First-principles data

According to MS2, TiFe₄Si₃ [P4/mmm] has a formation energy from the elements of -0.59 eV atom⁻¹.
At the LMBJ level, SrHOI [P6₃mc] (at 1.5 GPa) shows a theoretical E_gap of 5.64 eV.
At the HSEsol+SOC level, HfTiCN [P4mm] shows a density of states within about 0.2 eV of the Fermi energy of 0.177 states/eV per atom.
According to PET-OMAD-S (machine-learned potential), ordered InAs₀.₅Sb₀.₅ [P4̄m2] has a volume per atom of 31.4 Å³ per atom.
At the PBEsol level, NaCaLaBr6 [P3] shows a theoretical E_gap of 3.25 eV.
According to PBEsol, TiHfSi₂C₄ [P3m1] has a theoretical E_gap of 0.94 eV.
According to MACE-MPA-0 (machine-learned potential), Cu₄IrNb [F4̄3m] (remark: without LO-TO splitting) has an ω_max(Γ) of 329 cm⁻¹.
At the PBEsol level, TiRhCuSi2 [I-4m2] shows an elastic stiffness c33 of 333.8 GPa, an elastic stiffness c44 of 68.30 GPa, an intraband plasma frequency ωp (isotropic average) of 2.839 eV, a basal-plane Drude plasma energy ħω_p of 2.800 eV, a bare c-axis plasma frequency ωp,c of 2.916 eV and a directionally averaged resistivity–mean free path product of 20.83 10⁻¹⁶ Ω m².
According to r2SCAN+rVV10, Be₄Pb₂S₃Se₃ [P3m1] has a density of states within about 0.4 eV of the Fermi energy of 0.208 states/eV per atom.
According to LDA, Ga₂Sr₃O₆ [I4/mmm] has an electron effective mass m* of 0.37 mₑ.
At the PBEsol level, HfCaN₂ [R3̄m] shows a lowest ω_opt(Γ) (< 0 if imaginary) of 144.1 cm⁻¹.
At the HSE06 level, SnGaZn₂Sr [Imm2] shows a density of states within about 0.2 eV of the Fermi energy of 0.199 states/eV per atom.